DFT results

crystal, system, method, remark, result
clean Ge(001)-2×1, "reaction SiH2(g) → SiH2* (addition to dangling bonds; the Si atom bridges the two sites) at the two atoms of one dimer (bare Ge and bare Ge), 2.56 nm² cell", RPBE//r2SCAN+rVV10, not checked against measurements; a structure isn't fully relaxed, reaction energy (from the separated reactants to the product) -2.31 eV
reaction cyclo[C(CH2CH3)CH2CH2CHCH]* → EtCpH* + H* on Ni-terminated δ-Ni2Si(100) (axes b < a < c), EtCpH: 1-ethylcyclopentadiene, rev-vdW-DF2, -, C-H distance in the transition state (breaking bond) 1.49 Å; magnitude of the transition state's imaginary frequency (rigid slab) 663 cm-1; net Bader charge on the adsorbate in the transition state -0.22 e; zero-point correction to the forward barrier -0.13 eV